Computed values

Within r2SCAN ΔSCF on r2SCAN+rVV10 geometries, a Ru atom (in O3Ru; bonded to 3 O, and to 2 Ru of the surface) of reacted RuO4 (split into O2Ru (on Al and Ru) and 2 × O (on Al and Ru)) on bare RuAl(110) surface (coverage 1.00 per nm²) (remark: its lab check passed, but had no case like this; its calibration, in a metal, may not carry over; other products may be lower; less sure for a transition metal in a compound) is found to have a core-level Ru 3d5/2 binding energy (from the Fermi level, calibrated to one measured line) of 280.94 eV.

Within RPBE ΔSCF on r2SCAN+rVV10 geometries, a surface Ru atom (bonded to 2 H and 9 Ru, and to N of the adsorbate; level with the adsorbate-free surface's top heavy atom; one of 3 alike) beside intact adsorbed NH on (0001) surface of ruthenium with every fcc hollow occupied by one hydrogen atom (coverage 0.99 per nm²) (remark: at best metastable, as a reacted form is lower; a bond of the surface opens) is found to have a core-level Ru 3d5/2 binding energy (from the Fermi level, calibrated to one measured line) of 280.01 eV and a core-level Ru 3d5/2 binding-energy shift (relative to the substrate's own line) of 0.02 eV.